Simulation summary

formula & symmetry & method & result \\
\hline
VO$_{5}$As & P2$_{1}$/c & r2SCAN meta-GGA & mean V Bader volume 6.7 Å³; mean As Bader volume 7.6 Å³; mean O Bader volume 14.2 Å³ \\
RhNa$_{2}$RbH$_{6}$ & P$\bar{3}$m1 & r2SCAN meta-GGA & mean Rb Bader volume 29.6 Å³; mean Na Bader volume 10.0 Å³; mean Rh Bader volume 18.7 Å³; mean H Bader volume 12.0 Å³ \\
CdHg$_{2}$ & I4/mmm & r2SCAN meta-GGA & mean Hg Bader volume 25.4 Å³; mean Cd Bader volume 20.8 Å³ \\
NbSBr & F-43m & r2SCAN meta-GGA & mean Nb Bader volume 13.8 Å³; mean S Bader volume 25.4 Å³; mean Br Bader volume 29.7 Å³ \\
AlGa$_{3}$Ag & Pmma & r2SCAN meta-GGA & mean Ag Bader volume 19.4 Å³; mean Ga Bader volume 19.3 Å³; mean Al Bader volume 12.7 Å³ \\
C$_{15}$H$_{10}$BrClO$_{3}$ & P$\bar{1}$ & r2SCAN+rVV10 & mean C Bader volume 9.8 Å³; mean H Bader volume 6.2 Å³; mean O Bader volume 16.1 Å³; mean Br Bader volume 35.8 Å³; mean Cl Bader volume 32.8 Å³ \\
MoCeCa$_{2}$O$_{6}$ & P2$_{1}$/c & r2SCAN+U & mean Ca Bader volume 12.0 Å³; mean Ce Bader volume 15.4 Å³; mean Mo Bader volume 10.6 Å³; mean O Bader volume 14.0 Å³ \\
TlLiGe$_{2}$Cl$_{6}$ & C2/c & r2SCAN+rVV10 & mean Li Bader volume 4.2 Å³; mean Tl Bader volume 31.6 Å³; mean Ge Bader volume 21.2 Å³; mean Cl Bader volume 32.2 Å³ \\
Ga$_{3}$AgY$_{3}$Ge$_{2}$ & P$\bar{6}$2m & r2SCAN meta-GGA & mean Y Bader volume 16.3 Å³; mean Ag Bader volume 21.3 Å³; mean Ga Bader volume 20.2 Å³; mean Ge Bader volume 26.5 Å³ \\
LiLa3SnS7 & P63 & r2SCAN meta-GGA & mean Li Bader volume 3.6 Å³; mean La Bader volume 20.9 Å³; mean Sn Bader volume 16.8 Å³; mean S Bader volume 28.4 Å³ \\
TiCu$_{2}$Na$_{2}$Te$_{4}$ & C2/m & r2SCAN+rVV10 & mean Na Bader volume 10.1 Å³; mean Cu Bader volume 14.6 Å³; mean Ti Bader volume 11.4 Å³; mean Te Bader volume 39.3 Å³ \\
K3Ca2US6 & C2/m & r2SCAN+rVV10 & mean K Bader volume 20.9 Å³; mean Ca Bader volume 13.5 Å³; mean U Bader volume 18.4 Å³; mean S Bader volume 33.8 Å³ \\
Ti$_{3}$BO & Cmcm & r2SCAN meta-GGA & mean Ti Bader volume 10.7 Å³; mean B Bader volume 15.5 Å³; mean O Bader volume 9.8 Å³ \\
Sr2CuZrSe5 & Cmc21 & r2SCAN+rVV10 & mean Sr Bader volume 18.6 Å³; mean Cu Bader volume 13.9 Å³; mean Zr Bader volume 13.6 Å³; mean Se Bader volume 31.5 Å³ \\
Fr2Zn3F8 & C2/m & r2SCAN meta-GGA & mean Fr Bader volume 40.6 Å³; mean Zn Bader volume 9.1 Å³; mean F Bader volume 15.3 Å³ \\
RhBa$_{4}$O$_{2}$ & Cmcm & r2SCAN+rVV10 & mean Ba Bader volume 27.7 Å³; mean Rh Bader volume 35.3 Å³; mean O Bader volume 17.2 Å³ \\